Calculated properties

| Formula | Symmetry | Functional | Highest mode slope [cm-1/GPa] | Highest mode Gruneisen parameter | Least Gruneisen parameter of modes from 50 cm-1 | Bulk modulus [GPa] |
|---|---|---|---|---|---|---|
| CaNiSi₂ | Cmcm, no. 63 | r2SCAN | 6.2 | 1.44 | 0.9 | 100 |